DFT results

| compound | case | theory | remark | initial-state contribution to the Ga 1s binding energy shift from the average over Ga atoms in the defect-free film [eV] | Ga 1s binding energy shift in the initial-state approximation, relative to the same atom without the defect [eV] |
|---|---|---|---|---|---|
| amorphous Ga-Zn oxide (Ga:Zn = 2:1) | Ga atom (with a share of the trapped electrons; neighbours O at 1.89, 1.89 and 1.92 Å; nearest metal Ga at 2.51 Å; 1.46 Å from the defect) at an O vacancy (charge 0; the missing O was bonded to 2 Ga and 1 Zn; nearest metals Ga at 1.5 Å, Ga at 1.6 Å, Zn at 3.3 Å, Ga at 3.3 Å and Ga at 3.5 Å) | r2SCAN | not checked against measurements; a learned potential made the glass; with the core hole its sign may differ | -0.28 | 0.09 |
| amorphous Ga-Zn oxide (Ga:Zn = 5:1) | Ga atom (bonded to 4 O and 1 H; to 4 O without the defect; 1.81 Å from the defect) at an O vacancy with one H 2.1 Å away (charge -1; as H on metal; the missing O was bonded to 3 Ga; the metals nearest to the vacant site are Ga at 1.5 Å, Ga at 1.7 Å, Ga at 2.5 Å, Ga at 3.5 Å and Zn at 3.5 Å) | r2SCAN | not checked against measurements; a learned potential made the glass; metals trap two of the electrons; without the cell's charged background, about 0.2 eV higher per unit of positive charge; with the core hole its sign may differ | -0.11 | -0.24 |